Computed values

- InRhPuO6 (space group P-31c): r2SCAN shifted to the HSE06 gap refractive index at long wavelengths 2.68, electronic permittivity 7.19, refractive index at 589 nm 3.07, birefringence at long wavelengths 0.538, birefringence at 589 nm 0.786, onset of direct absorption at 1 per μm 1.85 eV
- Fe(OH)Br (space group C2/m): r2SCAN+U+rVV10 shifted to the HSE06 gap refractive index at long wavelengths 1.92, electronic permittivity 3.70, refractive index at 589 nm 1.97, birefringence at long wavelengths 0.030, birefringence at 589 nm 0.036, Abbe number 29
- KSnP (space group R3m): r2SCAN+rVV10 shifted to the HSE06 gap refractive index at long wavelengths 2.86, electronic permittivity 8.21, refractive index at 589 nm 3.46, birefringence at long wavelengths 0.360, birefringence at 589 nm 0.540, onset of direct absorption at 1 per μm 1.83 eV
- C₆H₂₂B₁₀Ge₂ (space group P2/c, No. 13): r2SCAN+rVV10 shifted to the HSE06 gap refractive index at long wavelengths 1.79, electronic permittivity 3.20, refractive index at 589 nm 1.82, birefringence at long wavelengths 0.020, birefringence at 589 nm 0.023, Abbe number 40
- Au2InGaO6 (space group C2/c): r2SCAN shifted to the HSE06 gap refractive index at long wavelengths 2.36, electronic permittivity 5.57, refractive index at 589 nm 2.47, birefringence at long wavelengths 0.507, birefringence at 589 nm 0.584, Abbe number 16
- AlZn₂CuTe₄ (space group I4̄2m, No. 121): r2SCAN+rVV10 shifted to the HSE06 gap refractive index at long wavelengths 2.77, electronic permittivity 7.69, refractive index at 589 nm 3.08, birefringence at long wavelengths 0.006, birefringence at 589 nm 0.001, onset of direct absorption at 1 per μm 2.34 eV
- W₂O₁₁P₂ (space group P2₁/m, No. 11): r2SCAN shifted to the HSE06 gap refractive index at long wavelengths 1.92, electronic permittivity 3.70, refractive index at 589 nm 1.98, birefringence at long wavelengths 0.080, birefringence at 589 nm 0.088, Abbe number 25
- VGd₄O₄Se₄ (space group C2/m, No. 12): r2SCAN shifted to the HSE06 gap refractive index at long wavelengths 2.57, electronic permittivity 6.63, refractive index at 589 nm 2.82, birefringence at long wavelengths 0.231, birefringence at 589 nm 0.545, onset of direct absorption at 1 per μm 1.92 eV